formula & space group & system & functional & substitutional energy [eV] \\
\hline
SrPdP & P2₁3 & Ag replacing Pd (Ag_{Pd}), sublattice concentration 1/8 & r2SCAN & 1.26 \\